We ran PET-OMat-S (machine-learned potential) on cubic PtRuZrSc [F-43m] and found that its lowest zone-center optical phonon frequency (negative if imaginary) is 100.4 cm^-1. When tetragonal Rh$_{4}$SrP$_{3}$ [P4/mmm] is calculated with DFT (PBEsol), the lowest zone-center optical phonon frequency (negative if imaginary) is 77.68 cm^-1, the phonon-limited basal-plane resistivity at 300 K is 18.46 uOhm cm, the e-ph resistivity at 300 K (I ∥ c) is 39.48 uOhm cm, the electron-phonon coupling constant λ is 0.328 and the electron mean free path at 300 K is 8.621 nm. We ran hybrid DFT (HSE06) on hexagonal TlY$_{2}$CsS$_{4}$ [P-6m2] (in the CsY$_{2}$TlSe$_{4}$ lattice) and found that its lowest zone-center optical phonon frequency (negative if imaginary) is 22.62 cm^-1. When monoclinic GaInSc$_{4}$N$_{6}$ [C2/m] is calculated with DFT (PBEsol), the lowest zone-center optical phonon frequency (negative if imaginary) is 110.6 cm^-1, the average high-frequency dielectric constant is 9.715 and the n$_{avg}$ (long-wavelength limit, mean over directions) is 3.117. When orthorhombic ZnCd$_{3}$Se$_{4}$ [Amm2] (under +1.2% shear between [010] and [100]) is calculated with hybrid DFT (HSE06), the lowest zone-center optical phonon frequency (negative if imaginary) is 37.73 cm^-1. When ScNbO4 [Pnc2] is calculated with PET-OMAD-S (machine-learned potential), the lowest zone-center optical phonon frequency (negative if imaginary) is 143.9 cm^-1, the average lattice thermal conductivity at 300 K is 6.723 W m⁻¹ K⁻¹ and the lattice thermal conductivity (κ$_{xx}$ + κ$_{yy}$ + κ$_{zz}$)/3 at 300 K with one isotope per element is 6.726 W m⁻¹ K⁻¹. We ran DFT (r2SCAN) on Heusler GaFe$_{2}$Cr [Fm-3m] and found that its lowest zone-center optical phonon frequency (negative if imaginary) is 172.3 cm^-1. We ran MACE-MPA-0 (machine-learned potential) on tetragonal Zn$_{5}$Ni$_{4}$Ag [P4/mmm] and found that its lowest zone-center optical phonon frequency (negative if imaginary) is 56.45 cm^-1. When tetragonal SnTl$_{2}$ZnP$_{4}$ [I-42m] is calculated with DFT (r2SCAN), the lowest zone-center optical phonon frequency (negative if imaginary) is 52.45 cm^-1. When orthorhombic Pb$_{3}$Rh$_{5}$ [Cmmm] is calculated with PET-OMat-S (machine-learned potential), the lowest zone-center optical phonon frequency (negative if imaginary) is 62.25 cm^-1. When rhombohedral Zn$_{3}$CaSeTe$_{3}$ [R3m] is calculated with DFT (r2SCAN), the lowest zone-center optical phonon frequency (negative if imaginary) is 21.21 cm^-1, the average high-frequency dielectric constant is 6.540 and the n$_{avg}$ (long-wavelength limit, mean over directions) is 2.557. When orthorhombic Sn$_{3}$CoRe$_{2}$ [Cmmm] is calculated with DFT (r2SCAN) (remark: doubtful: the cells may be in different spin or electronic states, so their differences needn't come from the stated change), the lowest zone-center optical phonon frequency (negative if imaginary) is -104.7 cm^-1. We ran PET-OMAD-S (machine-learned potential) on orthorhombic PbHgAg$_{2}$S$_{2}$Te$_{2}$ [Fmm2] and found that its lowest zone-center optical phonon frequency (negative if imaginary) is 23.13 cm^-1. When Ni2GeO4 [Fd-3m] (+1% biaxial strain in the (001) plane) is calculated with DFT (PBEsol), the lowest zone-center optical phonon frequency (negative if imaginary) is 155.3 cm^-1. When rhombohedral GeIn$_{2}$Te$_{4}$ [R-3m] is calculated with DFT (LDA), the lowest zone-center optical phonon frequency (negative if imaginary) is -36.39 cm^-1. We ran r2SCAN+D3(BJ) on HfS3 [P21/m] (+3% uniaxial strain along [010]) and found that its lowest zone-center optical phonon frequency (negative if imaginary) is 73.50 cm^-1. When h-MgO (pressurized to 4 GPa) is calculated with DFT (PBEsol), the lowest zone-center optical phonon frequency (negative if imaginary) is 293.8 cm^-1, the average lattice thermal conductivity at 300 K is 85.44 W m⁻¹ K⁻¹, the lattice thermal conductivity κ$_{⊥}$ (normal to c) at 300 K is 60.76 W m⁻¹ K⁻¹, the lattice thermal conductivity parallel to c (300 K) is 134.8 W m⁻¹ K⁻¹ and the lattice thermal conductivity (κ$_{xx}$ + κ$_{yy}$ + κ$_{zz}$)/3 at 300 K with one isotope per element is 92.62 W m⁻¹ K⁻¹. Measurements on MgO (Fm-3m) at ambient pressure find a thermal conductivity of 37.7 W/(m K) (298 K) and a thermal conductivity of 37 W/(m K) (ceramic, 300 K). Measurements on MgO (cubic, Fm-3m) at ambient pressure find a thermal conductivity of 36 W/(m K). When Ti10CdIn [C2/m] (-1% uniaxial strain along [100]) is calculated with PET-OMAD-S (machine-learned potential) (remark: doubtful: it relaxed to a cell whose proportions differ from the given one's by over 8%), the lowest zone-center optical phonon frequency (negative if imaginary) is 84.44 cm^-1. When trigonal Zn$_{3}$Hg$_{2}$MgTe$_{6}$ [P3m1] is calculated with DFT (r2SCAN), the lowest zone-center optical phonon frequency (negative if imaginary) is 16.82 cm^-1, the average lattice thermal conductivity at 300 K is 1.965 W m⁻¹ K⁻¹, the lattice thermal conductivity κ$_{⊥}$ (normal to c) at 300 K is 2.379 W m⁻¹ K⁻¹ and the lattice thermal conductivity (κ$_{xx}$ + κ$_{yy}$ + κ$_{zz}$)/3 at 300 K with one isotope per element is 1.998 W m⁻¹ K⁻¹. We ran MACE-MPA-0 (machine-learned potential) on CeCuOS [P4/nmm] and found that its lowest zone-center optical phonon frequency (negative if imaginary) is 64.85 cm^-1. We ran MACE-MPA-0 (machine-learned potential) on TiTaNbRu3 [P4mm] and found that its lowest zone-center optical phonon frequency (negative if imaginary) is 61.78 cm^-1. When monoclinic AgCu$_{3}$Ba$_{2}$O$_{4}$ [C2/m] (+2% strain along the [010] axis, no transverse cell relaxation) is calculated with DFT (PBEsol), the lowest zone-center optical phonon frequency (negative if imaginary) is 30.31 cm^-1, the average high-frequency dielectric constant is 6.178 and the n$_{avg}$ (long-wavelength limit, mean over directions) is 2.486. When orthorhombic AlGa$_{2}$InAs$_{4}$ [Amm2] (-1% [100] uniaxial strain) is calculated with DFT (PBEsol), the lowest zone-center optical phonon frequency (negative if imaginary) is 42.80 cm^-1. We ran MACE-MPA-0 (machine-learned potential) on CaF2-type NiSi$_{2}$ (under biaxial strain of +1.2% in the (111) plane) and found that its lowest zone-center optical phonon frequency (negative if imaginary) is 250.2 cm^-1.